Task: estimate the DFT-r2SCAN result for monoclinic Si$_3$Se$_4$ (C2/m, no. 12).
Answer: mean distance from the Si site to its 6 nearest neighbours 2.633 Å